Computed values

When a Σ5(310) grain boundary in Mo with C in hole 1 is calculated with LDA (CP2K, unrelaxed, basis: double-ζ polarised, mesh ang: 28, reach ang: 12, transmission mesh ang: 130), the specific resistance AR is 1.233 fΩ m².
When the Si diffusion step along Si(0)-Si(II)-O at the Si(111)-SiO2 boundary strained by -2.0% (structure A, entry 28, 2.46 Å Si-Si bond, 136° Si-O-Si angle) is calculated with HSE06, the formation energy E_f relative to the atom in bulk crystalline Si is 2.52 eV and the ΔE of the hop is 1.00 eV.
We ran PET-MAD (a learned potential, unrelaxed) on the P impurity occupying Si site 4 in the amorphous Ti0.50Si0.50 contact film on Si (sample 14, neighbouring atoms: 5 Ti and 3 Si) and found that its segregation energy ΔE_seg vs. bulk is -0.297 eV.
We ran PET-MAD (a learned potential) on the W Σ9(114) grain boundary (structure 2) with substitutional Si at the loose site and found that its segregation energy normalised per defect is -0.267 eV and its excess volume ΔV/A is 0.742 Å.
We ran CCSD(T) at the basis limit on the insertion of AlCl into H3C-SiH3 and found that its energy of the insertion transition state relative to the free reactants is 178.34 kJ/mol, its energy change of the reaction is -68.95 kJ/mol and its singlet–triplet gap of the inserting species is 290.86 kJ/mol.
We ran r2SCAN on the Ga impurity occupying Si site 7 in the amorphous Ti0.50Si0.50 contact film on Si (sample 15, neighbouring atoms: 7 Ti and 1 Si) and found that its excess volume introduced by the dopant is 1.65 Å3, its energy remaining after the dopant is removed is 0.00061 eV and its magnitude of the irreversible volume change left after dopant removal is 0.080 Å3.
We ran PET-MAD (a learned potential) on a Σ17(223) Ir grain boundary doped interstitially with C at position 1 and found that its segregation energy normalised per defect is -1.03 eV, its interfacial energy of the grain boundary is 0.645 J/m² and its excess volume ΔV/A is 0.420 Å.
We ran kinetic Monte Carlo on BEEF-vdW (VASP) on O on W(110) exposed to 2 L O2 at 450 K and found that its θO is 0.32 ML.
When As hopping along Si⁰-Si³⁺-O at a Si(110)/SiO2 interface, model A (entry 41: Si-Si 2.34 Å, Si-O-Si 145°) is calculated with PET-MAD (a learned potential), the ΔE of the hop is -0.121 eV and the migration barrier height ΔEm is 1.26 eV.
When O/Pt(1 ML)/Os/Ir(111) (ε = +5.5%) is calculated with the mean of r²SCAN and BEEF-vdW, the Ead of O at 1/4 ML coverage is -0.948 eV, the incremental adsorption energy of O from 1/4 to 1/2 ML coverage is -0.621 eV, the ΔE_ads(O, 1/2 → 1 ML) is 0.448 eV, the ω⊥ of adsorbed O at θ = 1/4 ML is 381 1/cm and the layer inversion energy for the two outermost layers under adsorbed oxygen is -0.059 eV/atom.
We ran the mean of r²SCAN and BEEF-vdW on oxygen on +7%-strained Cd_ML/Ir(111) and found that its Ead of O at 1/4 ML coverage is -0.922 eV, its incremental adsorption energy of O from 1/4 to 1/2 ML coverage is -0.32 eV, its ΔE_ads(O, 1/2 → 1 ML) is 1.28 eV, its ΔWF at 1/4 ML coverage is 1.2 eV, its ω⊥ of adsorbed O at θ = 1/4 ML is 408 1/cm and its layer inversion energy for the two outermost layers under adsorbed oxygen is 0.25 eV/atom.
We ran kinetic Monte Carlo on the mean of r²SCAN and BEEF-vdW on the O adlayer formed by exposing a monolayer of Pd on Au(111) to 3 langmuir of O2 at 350 K and found that its θO is 0.12 ML.
We ran PET-MAD (a learned potential) on oxygen on a monolayer of Cu on Ir on Cu(111) at +6% strain and found that its Ead of O at 1/4 ML coverage is -2.97 eV, its incremental adsorption energy of O from 1/4 to 1/2 ML coverage is -1.81 eV, its ΔE_ads(O, 1/2 → 1 ML) is -0.413 eV and its ω⊥ of adsorbed O at θ = 1/4 ML is 458 1/cm.
We ran kinetic Monte Carlo on BEEF-vdW (Quantum ESPRESSO) on oxygen adsorbed on +2%-strained Pt(111) after dosing 1000 L O2 at 250 K and found that its θO is 0.25 ML.
We ran r2SCAN on As in a void of the film (site 3, with 2 Ti and 6 Si as neighbours) at a contact of amorphous Ti0.50Si0.50 on Si, sample 6 and found that its excess volume introduced by the dopant is 16.7 Å3, its energy remaining after the dopant is removed is 0.00078 eV and its magnitude of the irreversible volume change left after dopant removal is 0.065 Å3.
When the O-covered Pt–Cu–Pt(111) surface under a strain of -0.5% is calculated with r²SCAN (our DFT code), the Ead of O at 1/4 ML coverage is -1.14 eV and the incremental adsorption energy of O from 1/4 to 1/2 ML coverage is -0.354 eV.